Mg24Zn4PdV3O32 in Immm
functional: r2SCAN+U
crystallographic density D_x: 4.38 g/cm^3

cubic CoIrP in #216
functional: r²SCAN
crystallographic density D_x: 12.24 g/cm^3
formation energy with respect to competing phases: -8 meV per atom
cohesive energy (E_coh): 5.55 eV atom⁻¹
density of states at the Fermi energy: 0.35 per eV per atom

monoclinic CaAg2MgF6 in #14
functional: r2SCAN+rVV10
crystallographic density D_x: 4.94 g/cm^3
formation energy with respect to competing phases: 44 meV per atom
cohesive energy (E_coh): 4.45 eV atom⁻¹

rhombohedral La4IrCu2Si3HBr in #160
functional: r²SCAN
crystallographic density D_x: 6.65 g/cm^3
cohesive energy (E_coh): 4.95 eV atom⁻¹
density of states at the Fermi energy: 0.417 per eV per atom

tetragonal Cu3Mn3O8 in #96
functional: r²SCAN
crystallographic density D_x: 5.72 g/cm^3
cohesive energy (E_coh): 4.68 eV atom⁻¹

rhombohedral CuZnSc2GaO6 in #160
functional: r²SCAN
crystallographic density D_x: 4.92 g/cm^3
formation energy with respect to competing phases: 31 meV per atom
cohesive energy (E_coh): 5.61 eV atom⁻¹

L11 PtCu in R-3m
functional: r²SCAN
crystallographic density D_x: 15.79 g/cm^3
formation energy with respect to competing phases: -25 meV per atom
cohesive energy (E_coh): 4.96 eV atom⁻¹
density of states at the Fermi energy: 0.38 per eV per atom
expt.: PtCu (hongshiite, R-3m): density 15.63 g/cm³

K2MgSiS4 in I-42m
functional: r2SCAN+rVV10
crystallographic density D_x: 2.35 g/cm^3
formation energy with respect to competing phases: 25 meV per atom
cohesive energy (E_coh): 3.97 eV atom⁻¹

hexagonal Ti2Fe3Al in #194
functional: r²SCAN
crystallographic density D_x: 5.94 g/cm^3
formation energy with respect to competing phases: -29 meV per atom
cohesive energy (E_coh): 4.80 eV atom⁻¹
density of states at the Fermi energy: 0.44 per eV per atom

Ac4Sb3F3 in R-3m
functional: r²SCAN
crystallographic density D_x: 7.75 g/cm^3
formation energy with respect to competing phases: 99 meV per atom
cohesive energy (E_coh): 5.08 eV atom⁻¹

orthorhombic DyIn3O6 in #54
functional: r²SCAN
crystallographic density D_x: 7.39 g/cm^3
formation energy with respect to competing phases: 22 meV per atom

CaTh3C2 in I4/mmm
functional: r²SCAN
crystallographic density D_x: 8.57 g/cm^3
formation energy with respect to competing phases: 183 meV per atom
cohesive energy (E_coh): 5.97 eV atom⁻¹
density of states at the Fermi energy: 0.77 per eV per atom

monoclinic CoSi2O6 in #5
functional: r2SCAN+U
crystallographic density D_x: 2.87 g/cm^3

monoclinic gallium antimonate in #14
functional: r2SCAN+rVV10
crystallographic density D_x: 6.59 g/cm^3
formation energy with respect to competing phases: -103 meV per atom
cohesive energy (E_coh): 4.74 eV atom⁻¹
expt.: GaSbO4 (tetragonal, P42/mnm): density 6.57 g/cm³ (powder, from lattice parameters, X-ray density)

CsK2Sb in Fm-3m
functional: r2SCAN+rVV10
crystallographic density D_x: 3.54 g/cm^3
formation energy with respect to competing phases: -33 meV per atom
cohesive energy (E_coh): 1.95 eV atom⁻¹

monoclinic Cs3BAs2 in #15
functional: r2SCAN+rVV10
crystallographic density D_x: 4.04 g/cm^3
formation energy with respect to competing phases: -53 meV per atom
cohesive energy (E_coh): 3.01 eV atom⁻¹
expt.: Cs3BAs2 (phase not stated): density 3.929 g/cm³ (monoclinic, calculated from X-ray cell)